Simulation summary

At the ωB97X-D3(BJ) level, the transition state of the gas-phase ligand exchange Cu(dmap)2 + Al(CH3)3 → Cu(dmap)(CH3) + Al(dmap)(CH3)2 (doublet path; dmap: 1-dimethylamino-2-propoxide) shows a sum of atomic spin populations over the first reactant of 0.84.